Computed values

r2SCAN+U gives DyV₂O₄ [Fddd] a ΔH_f of -2.94 eV per atom.

r2SCAN meta-GGA gives the (010) surface of Zr4O [Cmce] a surface energy σ of 1.92 J m⁻².